α-cristobalite SiO$_{2}$ cut along the (101) plane and hydroxylated to 4.9 Q³ Si–OH groups per nm², etch step (*O)SiF3 + HF(g) + NH3(g) → *OH + NH3(g) + SiF4(g) (HF breaking the last Si-O back bond, with NH3 as the proton's relay), 1.63 nm² cell
functional: r²SCAN+rVV10
highest occupied orbital energy of the initial slab on the absolute vacuum scale: -8.28 eV
energy of the lowest unoccupied state of the initial slab, referenced to vacuum: -1.60 eV
top of the slab's occupied states relative to vacuum at the end of the step, with any evolved gas removed: -7.98 eV
slab LUMO energy vs. vacuum after reaction, with any gas-phase product removed: -1.41 eV

GaN(10-10) with every surface Ga capped by one NH$_{2}$ and every surface N by one H, reaction N-H* + InMe3 → N-InMe2* + CH4 (first ligand exchange), 0.99 nm² cell
functional: r²SCAN+rVV10
top of the slab's occupied states referenced to vacuum before the step: -5.08 eV
E$_{LUMO}$ of the slab vs. vacuum (before the step): -2.52 eV
μ$_{z}$(TS) − μ$_{z}$(initial surface) per cell with z pointing out of the surface: -0.48 e Å

NH$_{2}$/NH-terminated β-Si$_{3}$N$_{4}$(0001) (6.0 NH$_{2}$/nm², 6.0 NH/nm²), etch step (*N)2(*NH)Ti(NH2) + HF(g) → (*N)2(*NH)TiF + NH3(g) (HF replacing NH2; Ti in place of the reacting Si atom), 1.50 nm² cell
functional: r²SCAN+rVV10
highest occupied orbital energy of the initial slab on the absolute vacuum scale: -4.27 eV
energy of the lowest unoccupied state of the initial slab, referenced to vacuum: -1.27 eV
top of the slab's occupied states relative to vacuum at the end of the step, with any evolved gas removed: -4.51 eV
slab LUMO energy vs. vacuum after reaction, with any gas-phase product removed: -1.59 eV

clean (010)-oriented β-Ga$_{2}$O$_{3}$ surface, etch step HBr(g) → Br (on 2 Ga) + H (on 1 O) (HBr splitting its H-Br bond, starting over Ga and O), 1.37 nm² cell
functional: r²SCAN+rVV10
remark: the surface is metastable, as it has a lower form
highest occupied orbital energy of the initial slab on the absolute vacuum scale: -6.44 eV
energy of the lowest unoccupied state of the initial slab, referenced to vacuum: -4.57 eV
change in outward dipole moment per cell from the initial surface to the adsorbed products: 0.14 e Å

hydroxylated α-Al$_{2}$O$_{3}$(0001) surface bearing 15.3 bridging OH per nm², reaction O-SiH3* + H2O → O-SiH2(OH)* + H2 (co-reactant's ligand exchange; following O-H* + SiH3(NiPr2) → O-SiH3* + HNiPr2; the grafted Si is bonded to one O of the surface), 1.37 nm² cell
functional: r²SCAN+rVV10
top of the slab's occupied states referenced to vacuum before the step: -5.83 eV
E$_{LUMO}$ of the slab vs. vacuum (before the step): -0.70 eV
μ$_{z}$(TS) − μ$_{z}$(initial surface) per cell with z pointing out of the surface: -0.27 e Å

hydrogen-terminated silicon (111) with one Si-H bond per top-layer atom, etch step (*Si)3SiH + NF2(g) → (*Si)3Si• + NHF2(g) (NF2• taking H), 1.15 nm² cell
functional: r²SCAN+rVV10
remark: its k-points omit Γ, so the gap may be too wide
highest occupied orbital energy of the initial slab on the absolute vacuum scale: -5.05 eV
energy of the lowest unoccupied state of the initial slab, referenced to vacuum: -3.62 eV
top of the slab's occupied states relative to vacuum at the end of the step, with any evolved gas removed: -5.06 eV

Si$_{0.5}$Ge$_{0.5}$(100)-2×1 with one H saturating the dangling bond of each dimer atom, etch step (*Si)GeF3 + HF(g) → *SiH + GeF4(g) (HF breaking the last Ge-Si back bond; once the site has reacted with 2 HF), at the Ge that starts bonded to F at 1.73, F at 1.75, F at 1.75 and Si at 2.39 Å, whose 2.39 Å bond breaks, 1.22 nm² cell
functional: r²SCAN+rVV10
remark: its k-points omit Γ, so the gap may be too wide; may include the relief of strain in an etched pit; one random arrangement of the alloy
top of the slab's occupied states relative to vacuum at the end of the step, with any evolved gas removed: -5.09 eV
slab LUMO energy vs. vacuum after reaction, with any gas-phase product removed: -3.26 eV

Ge(100)-2×1 with the dangling bond of every dimer atom saturated by one H, etch step (*Ge)2(*GeH)Ge• + CH2F2(g) → (*Ge)2(*GeH)GeF + CH2F(g) (the dangling bond taking F from CH2F2), 1.28 nm² cell
functional: r²SCAN+rVV10
remark: its k-points omit Γ, so the gap may be too wide
highest occupied orbital energy of the initial slab on the absolute vacuum scale: -4.93 eV
energy of the lowest unoccupied state of the initial slab, referenced to vacuum: -4.18 eV
top of the slab's occupied states relative to vacuum at the end of the step, with any evolved gas removed: -5.22 eV

amorphous Si2N2O with 1.7 NH2, 3.4 OH and 3.4 NH per nm², etch step (*NH)(*O)Si(OH)2 + H2O(g) + H2O(g) → (*NH)Si(OH)3 + *OH + H2O(g) (H2O breaking the Si-O back bond, with a second H2O as the proton's relay; once the site has reacted with 1 H2O), at the Si that starts bonded to O at 1.62, O at 1.63, O at 1.66 and N at 1.71 Å, whose 1.66 Å bond breaks, 1.18 nm² cell
functional: r²SCAN+rVV10
remark: its edge-sharing tetrahedra may be unusually reactive; one patch of a glass that a learned potential made; one site of one small amorphous model; the surface is metastable, as it has a lower form
top of the slab's occupied states relative to vacuum at the end of the step, with any evolved gas removed: -5.29 eV
slab LUMO energy vs. vacuum after reaction, with any gas-phase product removed: -0.89 eV
outward surface dipole change per cell from before to after the step, with any gas-phase product removed: 0.02 e Å

hydroxylated monoclinic HfO2(-111), with 2.3 terminal OH and 2.3 bridging OH per nm², reaction O-H* + NbCl5 → O-NbCl4* + HCl (first ligand exchange), 1.31 nm² cell
functional: r²SCAN+rVV10
top of the slab's occupied states referenced to vacuum before the step: -7.02 eV
E$_{LUMO}$ of the slab vs. vacuum (before the step): -2.18 eV

rutile-structured GeO$_{2}$ (110) surface without adsorbates, etch step CHF3(g) → CHF2 (on 1 O) + F (on 1 Ge) (CHF3 breaking its C-F bond), 1.07 nm² cell
functional: r²SCAN+rVV10
remark: sensitive to the slab's thickness
highest occupied orbital energy of the initial slab on the absolute vacuum scale: -8.28 eV
energy of the lowest unoccupied state of the initial slab, referenced to vacuum: -6.02 eV
change in the slab's outward dipole per simulation cell on going from the unreacted surface to the saddle point: 0.70 e Å

pristine monoclinic ZrO$_{2}$(001), etch step *ZrCl + HCl(g) → *ZrCl-Cl + H (on 1 O), where Cl is shared with Zr (HCl splitting its H-Cl bond; once the site has reacted with 1 HCl), 1.07 nm² cell
functional: r²SCAN+rVV10
remark: the surface is metastable, as it has a lower form
highest occupied orbital energy of the initial slab on the absolute vacuum scale: -7.33 eV
energy of the lowest unoccupied state of the initial slab, referenced to vacuum: -3.42 eV
change in outward dipole moment per cell from the initial surface to the adsorbed products: 0.02 e Å